Crystal & Space group & Case & Method & Result \\
\hline
Cr2 Hf1 W2 Zr1 & Imm2 & uniaxial [010] strain of -0.8% & PBE & N(E) within ~0.2 eV of E$_{F}$ 0.533 states/eV per atom \\
ordered Cd$_{0.5}$Zn$_{0.5}$Te & R3m & - & PBEsol & calculated direct gap E$_{g}$,dir 0.707 eV \\
Al2 C2 Ta1 Zr3 & P3m1 & uniaxial [0001] strain of -1.5% & r2SCAN & volume 16 Å³/atom \\
Cd2 N4 Si1 Sn1 & Pc & - & LAK & m$_{e}$* 0.17 m_e \\